* HfMoGe [Pnma], (001) surface, 8.3 Å film: optB86b-vdW work function 4.50 eV
* Yb2CdS4 [I41/amd], Bi substituting for Cd, 1 in 4: r2SCAN lattice constant a 7.920 Å, change in volume per atom 2.061 %
* MgAg2TiS4 [I-4], (100) surface, 8.5 Å film: r2SCAN ionization energy 6.15 eV
* W3CrB4 [Imm2], (010) slab, 7.7 Å thick: LDA (remark: doubtful: it includes the strain energy of another functional's geometry) surface energy 4.45 J/m2
* Ba4SnS5 [I4/m]: TASK (remark: doubtful) mean electron effective mass 0.31 m_e
* ordered HfAs0.5P0.5 [R-3m]: r2SCAN-L (remark: doubtful: it includes the strain energy of another functional's geometry) formation energy -1.15 eV/atom
* α-Li2IrO3, (010) slab, 4.2 Å thick: r2SCAN+rVV10 work function 4.36 eV
* Mn3Ga, (10-10)-oriented film, t ≈ 9 Å, outermost Ga atoms replaced with Zn: HSE06 (remark: doubtful: the cells may be in different spin or electronic states, so their differences needn't come from the stated change) net magnetic moment 2.23 μB/atom
* Ta2NbAsP2 [Amm2], (010) slab, 14.9 Å thick: HSE06 calculated band gap 0.00 eV
* BaLiBiTe3 [P2_1/m]: MACE-MPA-0 (machine-learned potential) volume 35.6 Å³/atom
* NpSbTe [P4/nmm], Te(Sb)^{0}, relative to the pure elements, supercell of 24 atoms: LDA (remark: doubtful: it includes the strain energy of another functional's geometry) formation energy -0.23 eV
* Cd3S2Te [Imm2], (100) slab, 4.3 Å thick: PBEsol surface energy 0.29 J/m2
* ScZrSi [P-62m], Sc(Si)^{0} (next to 6 Sc and 3 Zr), supercell size: 27 atoms: HSE06 density of states within about 0.4 eV of the Fermi level 0.704 states/eV per atom
* Li2CaAg2P2 [R-3m], (10-11) slab, 10.9 Å thick: SevenNet-l3i5 (machine-learned potential) surface energy 0.82 J/m2
* Pt3Pd2Ga [C2/m], (010) slab, 4.2 Å thick: HSE06 (remark: doubtful: it includes the strain energy of another functional's geometry) surface energy 1.73 J/m2
* VSn3S8 [R-3m], Te(S) (next to 3 Sn), on 1 of 16 sublattice sites: OFR2 density of states within about 0.4 eV of the Fermi level 0.352 states/eV per atom, spin polarisation near the Fermi level 41.45 %, net spin moment of the cell 1.973 μB, largest spin moment on one atom 1.258 μB
* Co3Ni [R-3m], (11-20) slab, 6.1 Å thick: HSE06 density of states within about 0.2 eV of the Fermi level 0.195 states/eV per atom, spin polarisation near the Fermi level 23.44 %, largest spin moment on one atom 2.215 μB
* In3Ga2AlAs6 [Pm], Er substituting for Al, 1 in 4: PBEsol (remark: doubtful) net spin moment of the cell 2.761 μB, largest spin moment on one atom 2.637 μB
* NiSn6Bi [C2/m]: HSE06 (remark: doubtful: it includes the strain energy of another functional's geometry) formation energy 0.06 eV/atom
* Mg3Au [P6_3cm]: PET-OMat-S (machine-learned potential) formation energy -0.41 eV/atom
* LaNi2Ga [R-3m], Fe substituting for Ni, 1 in 16: r2SCAN substitution energy 1.51 eV
* Sc4SbBi3 [P2/c]: r2SCAN density of states within about 0.4 eV of the Fermi level 0.175 states/eV per atom
* V13Pd3 [Amm2], Va(V)^{0} (site 3 of 7), supercell of 32 atoms, under palladium-rich conditions: PBEsol formation energy 2.79 eV
* HfRhCuAl [F-43m], Nb(Hf), on 1 of 8 sublattice sites: SG4 substitution energy 0.87 eV